Computed values

According to collision-limit rate theory on CCSD(T)//ωB97X-D3(BJ), HfH2F2 + AlH3 → HfH3F + AlH2F (gas-phase ligand exchange) (remark: not checked against measurements; no saddle was found, and the real rate may be far lower; the pair may be trapped as a complex) has a log10 of an upper limit on the rate constant (cm³ molecule⁻¹ s⁻¹) at 100 °C in the high-pressure limit of -16.7, a log10 of an upper limit on the rate constant (cm³ molecule⁻¹ s⁻¹) at 200 °C in the high-pressure limit of -15.0, a log10 of an upper limit on the rate constant (cm³ molecule⁻¹ s⁻¹) at 300 °C in the high-pressure limit of -13.9 and a log10 of an upper limit on the rate constant (cm³ molecule⁻¹ s⁻¹) at 400 °C in the high-pressure limit of -13.1.
At the collision-limit rate theory on PW6B95-D3(BJ)//ωB97X-D3(BJ) level, ZrH2Cl2 + AlH3 → ZrH3Cl + AlH2Cl (gas-phase ligand exchange) (remark: not checked against measurements; no saddle was found, and the real rate may be far lower; the pair may be trapped as a complex) shows a log10 of an upper limit on the rate constant (cm³ molecule⁻¹ s⁻¹) at 100 °C in the high-pressure limit of -17.0, a log10 of an upper limit on the rate constant (cm³ molecule⁻¹ s⁻¹) at 200 °C in the high-pressure limit of -15.2, a log10 of an upper limit on the rate constant (cm³ molecule⁻¹ s⁻¹) at 300 °C in the high-pressure limit of -14.1 and a log10 of an upper limit on the rate constant (cm³ molecule⁻¹ s⁻¹) at 400 °C in the high-pressure limit of -13.2.
According to collision-limit rate theory on ωB97M-V//ωB97X-D3(BJ), the gas-phase formation of Sn(OOH)Cl and HCl from SnCl2 and H2O2 by protonolysis (remark: this method missed its lab check on rates; no saddle was found, and the real rate may be far lower; a second search found a slower path, over a saddle) has a log10 of an upper limit on the rate constant (cm³ molecule⁻¹ s⁻¹) at 100 °C in the high-pressure limit of -16.9, a log10 of an upper limit on the rate constant (cm³ molecule⁻¹ s⁻¹) at 200 °C in the high-pressure limit of -15.5, a log10 of an upper limit on the rate constant (cm³ molecule⁻¹ s⁻¹) at 300 °C in the high-pressure limit of -14.5 and a log10 of an upper limit on the rate constant (cm³ molecule⁻¹ s⁻¹) at 400 °C in the high-pressure limit of -13.8.
According to collision theory for hard spheres 5 Å across, the gas-phase ligand exchange RuCl2(CO)3 + Zn(C2H5)2 → Ru(C2H5)Cl(CO)3 + Zn(C2H5)Cl (remark: not checked against measurements; no saddle was found, and the real rate may be far lower) has a log10 of an upper limit on the rate constant (cm³ molecule⁻¹ s⁻¹) at 100 °C in the high-pressure limit of -9.6, a log10 of an upper limit on the rate constant (cm³ molecule⁻¹ s⁻¹) at 200 °C in the high-pressure limit of -9.6, a log10 of an upper limit on the rate constant (cm³ molecule⁻¹ s⁻¹) at 300 °C in the high-pressure limit of -9.5 and a log10 of an upper limit on the rate constant (cm³ molecule⁻¹ s⁻¹) at 400 °C in the high-pressure limit of -9.5.
According to collision theory for hard spheres 5 Å across, the gas-phase ligand exchange Rh(CH3)Cl2 + Al(CH3)3 → Rh(CH3)2Cl + Al(CH3)2Cl (remark: not checked against measurements; no saddle was found, and the real rate may be far lower; needs a change of spin, so may be far slower) has a log10 of the upper limit to the high-pressure rate constant (cm³ molecule⁻¹ s⁻¹) for the singlet pathway at 100 °C of -9.5, a log10 of the upper limit to the high-pressure rate constant (cm³ molecule⁻¹ s⁻¹) for the singlet pathway at 200 °C of -9.5, a log10 of the upper limit to the high-pressure rate constant (cm³ molecule⁻¹ s⁻¹) for the singlet pathway at 300 °C of -9.4 and a log10 of the upper limit to the high-pressure rate constant (cm³ molecule⁻¹ s⁻¹) for the singlet pathway at 400 °C of -9.4.
At the collision-limit rate theory on ωB97M-V//ωB97X-D3(BJ) level, TaH3Cl2 + BH3 → TaH4Cl + BH2Cl (gas-phase ligand exchange) (remark: not checked against measurements; no saddle was found, and the real rate may be far lower; the pair may be trapped as a complex) shows a log10 of an upper limit on the rate constant (cm³ molecule⁻¹ s⁻¹) at 100 °C in the high-pressure limit of -23.0, a log10 of an upper limit on the rate constant (cm³ molecule⁻¹ s⁻¹) at 200 °C in the high-pressure limit of -19.8, a log10 of an upper limit on the rate constant (cm³ molecule⁻¹ s⁻¹) at 300 °C in the high-pressure limit of -17.8 and a log10 of an upper limit on the rate constant (cm³ molecule⁻¹ s⁻¹) at 400 °C in the high-pressure limit of -16.3.
According to collision-limit rate theory on ωB97M-V//ωB97X-D3(BJ), NbH2Cl3 + BH3 → NbH3Cl2 + BH2Cl (gas-phase ligand exchange) (remark: not checked against measurements; no saddle was found, and the real rate may be far lower; the pair may be trapped as a complex) has a log10 of an upper limit on the rate constant (cm³ molecule⁻¹ s⁻¹) at 100 °C in the high-pressure limit of -12.5, a log10 of an upper limit on the rate constant (cm³ molecule⁻¹ s⁻¹) at 200 °C in the high-pressure limit of -11.7, a log10 of an upper limit on the rate constant (cm³ molecule⁻¹ s⁻¹) at 300 °C in the high-pressure limit of -11.1 and a log10 of an upper limit on the rate constant (cm³ molecule⁻¹ s⁻¹) at 400 °C in the high-pressure limit of -10.7.
At the collision theory for hard spheres 5 Å across level, the gas-phase abstraction Co(Me-amd)2 + OH → Co(CH3NC(CH3)NCH2)(Me-amd) + H2O (Me-amd: N,N'-dimethylacetamidinate) (remark: not checked against measurements; no saddle was found, and the real rate may be far lower) shows a log10 of an upper limit on the rate constant (cm³ molecule⁻¹ s⁻¹) at 100 °C in the high-pressure limit of -9.3, a log10 of an upper limit on the rate constant (cm³ molecule⁻¹ s⁻¹) at 200 °C in the high-pressure limit of -9.2, a log10 of an upper limit on the rate constant (cm³ molecule⁻¹ s⁻¹) at 300 °C in the high-pressure limit of -9.2 and a log10 of an upper limit on the rate constant (cm³ molecule⁻¹ s⁻¹) at 400 °C in the high-pressure limit of -9.1.